Computed values

Ra(BF4)Cl in Pmn2_1, no. 31 was studied in r2SCAN meta-GGA, where its mean Bader charge (Ra) equals 1.75 e, its mean Bader charge (B) equals 2.52 e, its mean Bader charge (Cl) equals -0.81 e and its mean Bader charge (F) equals -0.87 e.